formula & symmetry & case & functional & result \\
\hline
ordered WS$_{0.25}$Se$_{1.75}$ & P3m1 & substitutional Ga on the W site (site 1 of 4), 1 in 12 & PBE+D3(BJ) & a-axis lattice constant 3.289 Å; lattice parameter c 25.34 Å; average distance from the dopant site to its 6 nearest neighbors 2.611 Å; per-atom volume change ΔV/V$_0$ 1.202 % \\
PbSe (lead selenide) & - & (001) film, about 9 Å thick, with Sr for the outermost Pb & WC & CBM depth below vacuum 2.76 eV \\